{"formula": "amorphous In-Ga oxide (In:Ga = 3:1)", "case": "H atom (neighbours Ga at 1.69 Å (which has 4 O), In at 2.01 Å (5 O); nearest O at 2.37 and 2.47 Å) at interstitial H (charge -1; as H on metal; nearest metals Ga at 1.7 Å, In at 2.0 Å, Ga at 2.6 Å, In at 3.6 Å and Ga at 3.7 Å)", "xc": "r²SCAN", "remark": "such values missed their lab check, which had only other elements; a learned potential made the glass; usually not the lowest form at this charge", "²H QCC (C_Q) [MHz]": 0.048, "electric field gradient asymmetry parameter": 0.39}
{"formula": "GaN(10-10) fully covered with Ga–NH₂ and N–H groups (one adsorbate per top-layer Ga or N)", "case": "band of the N-H stretch of hydrogen-bonded NH2 bonded to Ga (one mode per cell) at the reacting site after the step N-H* + SiMe3(NMe2) → N-SiMe3* + HNMe2, 1.0 nm² cell", "xc": "PBEsol", "remark": "another conformer than in r2SCAN+rVV10; the product may have lower forms", "band position (harmonic approximation) [cm-1]": 3260}
{"formula": "Mo₂C", "sg": "Pbcn", "case": "In-on-C substitution", "xc": "optB86b-vdW on r2SCAN geometries", "remark": "not checked against measurements", "solution energy of In relative to bulk In and diamond [eV]": 7.67}
{"formula": "monoclinic HfO₂", "sg": "P2₁/c", "case": "pair made of interstitial O and H in an interstitial position, net spin 1 μB at charge 0 and 0 μB at charge -1", "xc": "HISS", "remark": "one charge is never the lowest (negative U); this method missed its lab check", "(0/-) thermodynamic transition level above the valence band edge [eV]": 2.10, "(0/-) thermodynamic transition level below the conduction band edge [eV]": 4.47}
{"formula": "O vacancy in the near-interface region of SiO₂ on polar-face 4H-SiC", "case": "5.2 Å into the amorphous SiO2 from interface 1, the Si face, (0001), of 4H-SiC against SiO2, total charge 0, reaction: Si-Si + NH3 → Si-NH2 + H-Si", "xc": "HISS + transition-state theory with a kT/h prefactor", "remark": "one path at one site in one model; an end point may not be fully relaxed; not checked against measurements", "log10 of the reverse-reaction rate per second with zero-point vibrational energy correction, 125 °C": -19.9, "log10 of the reverse-reaction rate per second with zero-point vibrational energy correction, 400 °C": -6.3}
{"formula": "tungsten atom replacing tellurium in a free-standing 2H-MoTe₂ monolayer", "xc": "HSE06", "remark": "such sites, shapes and spins missed their lab check", "M_tot (spin only, q = +2) [μ_B]": 0.0, "nearest-neighbour W–Mo distance in charge state +2 [Å]": 2.45, "Bader partial charge on the W atom, cell charge +2 [e]": 0.30, "M_tot (spin only, q = +1) [μ_B]": 1, "nearest-neighbour W–Mo distance in charge state +1 [Å]": 2.51, "Bader partial charge on the W atom, cell charge +1 [e]": 0.33}
{"formula": "Si(100)-(2×1), with one H on each dimer atom", "case": "band of the antisymmetric C-H stretch of CH3 bonded to C (12 modes per cell) at the reacting site after the step Si-H* + Hf(NEt2)4 → Si-Hf(NEt2)3* + HNEt2, 1.2 nm² cell", "xc": "r2SCAN+rVV10", "remark": "the product may have lower forms", "harmonic vibrational frequency (intensity-weighted average) [cm-1]": 3095, "ν_anh (Morse estimate) [cm-1]": 2966, "ω_harm (D in place of H) [cm-1]": 2292}
{"formula": "In-Zn-O in the amorphous phase (In:Zn at. ratio 1:3)", "case": "O atom (neighbours Zn at 1.92 Å (which has 4 O), Zn at 1.95 Å (4 O), Zn at 2.02 Å (4 O), In at 2.15 Å (6 O)), defect-free, quenched sample 6, 1 eV broadening, energy scale calibrated to ZnO's measured peak", "xc": "LAK with a full core hole on r2SCAN geometries", "remark": "not checked against measurements; a learned potential made the glass", "O K-edge absorption cross section at the 1st of 3 peaks [Mb]": 0.90, "X-ray absorption cross-section σ at the 2nd of 3 O K-edge peaks [Mb]": 0.82, "O K-edge XANES peak cross-section (peak 3 of 3) [Mb]": 0.43}
{"formula": "4H-SiC", "sg": "P6₃mc", "case": "pair made of O in an interstitial position and Si on the C site, 4H polytype, charge -1, spin 1/2, on the hexagonal site of C, about Cs symmetry, nucleus: Si with 4 C at 1.88 to 1.89 Å, 4.89 Å from the atom with the most spin", "xc": "DD-PBE0 on HSE06 geometries", "remark": "this charge is never the stable one", "net spin within the atom's Voronoi cell [electrons]": 0.018}
{"formula": "ZrO₂ in space group Pca2₁ (No. 29)", "case": "(101) film at +1% biaxial strain, lowest unconstrained path found for polarization reversal in 32 formula units", "xc": "HSE06 on r2SCAN+rVV10 geometries", "remark": "not checked against measurements; its saddle is one of uniform reversal", "barrier height for polarization switching [meV per formula unit]": 35.3}
{"formula": "the gas-phase ligand exchange SiHCl3 + In(CH3)3 → SiHCl2CH3 + In(CH3)2Cl", "xc": "transition-state theory with Eckart tunneling on PW6B95-D3(BJ)//ωB97X-D3(BJ)", "remark": "not checked against measurements", "log₁₀ of the second-order rate constant (cm³ molecule⁻¹ s⁻¹) in the infinite-pressure limit at 100 °C": -26.4, "log₁₀ of the second-order rate constant (cm³ molecule⁻¹ s⁻¹) in the infinite-pressure limit at 200 °C": -24.1, "log₁₀ of the second-order rate constant (cm³ molecule⁻¹ s⁻¹) in the infinite-pressure limit at 300 °C": -22.6, "log₁₀ of the second-order rate constant (cm³ molecule⁻¹ s⁻¹) in the infinite-pressure limit at 400 °C": -21.6}
{"formula": "bare α-quartz SiO2(0001), closed by siloxane bridges", "case": "surface Si atom (bonded to 4 O, and to N of the adsorbate; 0.1 Å above the adsorbate-free surface's top heavy atom) beside the adsorbed product of the step Hf(NEtMe)4 → Hf(NEtMe)3* + NEtMe*, coverage 0.70 per nm²", "xc": "r2SCAN+rVV10", "remark": "the product may have lower forms", "shortest Si–O bond length [Å]": 1.64, "largest bonded Si–O distance [Å]": 1.95, "bond length between surface Si and adsorbate N [Å]": 1.88}
{"formula": "gaseous AsOBr", "case": "name: bromooxoarsenic", "xc": "G0W0@ωB97X-D3(BJ)//ωB97X-D3(BJ)", "remark": "not checked against measurements", "binding energy of occupied level 6, counted from the highest, with levels of like energy grouped [eV]": 24.6, "binding energy of occupied level 7, counted from the highest, with levels of like energy grouped [eV]": 30.0}
{"formula": "near-interface H interstitial in HfO₂/Ge(001)", "case": "0.1 Å into the Ge from interface 2, the lower (001) face of Ge against HfO2, bonded to 1 O at charge +1, bonded to 1 O at charge -1", "xc": "HSE06", "remark": "one site in one model; one charge is only metastable; includes a wider rearrangement of the stack; the H stays a proton, with its electrons on the stack's own atoms; its depth differs with its charge; this method missed its lab check; includes rebonding", "mass-weighted displacement ΔQ between charge states +1 and 0 [amu^½ Å]": 32.2}
{"formula": "TiSi", "sg": "Pnma", "case": "Al in an interstitial position", "xc": "PBEsol on r2SCAN geometries", "remark": "not checked against measurements; it pushes an atom of Si off its site", "Al defect formation energy (reference: elemental bulk Al) [eV]": 4.19}
{"formula": "α-Al₂O₃", "case": "Ir in an interstitial position, charge 0, spin 1/2, about C1 symmetry, nucleus: Al with 4 O at 1.76 to 2.01 Å and 1 Ir at 2.18 Å, 2.18 Å from the atom with the most spin", "xc": "DD-PBE0 on HSE06 geometries", "remark": "this charge is never the stable one; the isotropic part lacks core polarization", "²⁷Al isotropic hyperfine coupling constant [MHz]": -62.5, "²⁷Al dipolar hyperfine coupling b (A∥ = a_iso + 2b) [MHz]": -1.04}